{"compound": "GdSiO", "space_group": "C2/m, No. 12", "method": "DFT (PBEsol)", "smallest first-neighbour distance of silicon [Å]": 2.397, "maximum first-shell Si–neighbour separation r_max [Å]": 2.398}
{"compound": "PdSiS3", "space_group": "C2/m, No. 12", "method": "r²SCAN+rVV10", "smallest first-neighbour distance of silicon [Å]": 2.135, "maximum first-shell Si–neighbour separation r_max [Å]": 2.156}
{"compound": "Ga4SiO8", "space_group": "C2/m, No. 12", "method": "r2SCAN meta-GGA", "smallest first-neighbour distance of silicon [Å]": 1.718, "maximum first-shell Si–neighbour separation r_max [Å]": 1.880}
{"compound": "ordered Ge0.5Si1.5C3", "space_group": "Cm, No. 8", "method": "r2SCAN meta-GGA", "smallest first-neighbour distance of silicon [Å]": 1.829, "maximum first-shell Si–neighbour separation r_max [Å]": 1.942}